First-principles data

compound; symmetry; method; lattice thermal conductivity along a at 300 K by the Boltzmann equation in r2SCAN [W/(m K)]; lattice thermal conductivity along b at 300 K by the Boltzmann equation in r2SCAN [W/(m K)]; lattice thermal conductivity along c at 300 K by the Boltzmann equation in r2SCAN [W/(m K)]; free path beyond which half of the heat is carried at 300 K by the Boltzmann equation in r2SCAN [nm]; mean lattice thermal conductivity with one isotope of each element at 300 K by the Boltzmann equation in r2SCAN [W/(m K)]; share of the heat-carrying phonons' scattering that is by four-phonon collisions at 300 K by the Boltzmann equation in r2SCAN [%]
Cd3ZnS4; P-43m; DFT (r2SCAN); 10.59; 10.59; 10.59; 140.3; 11.10; 27.8
Mg2SeS; No. 115; DFT (r2SCAN); 22.05; 22.05; 17.12; 100.2; 21.84; 10.4
CuHo2KSe4; No. 63; DFT (r2SCAN); 2.87; 1.51; 1.59; 29.3; 2.00; 13.2
Al2BeSiN4; No. 121; r2SCAN+rVV10; 109.30; 109.30; 128.43; 134.7; 116.92; 2.4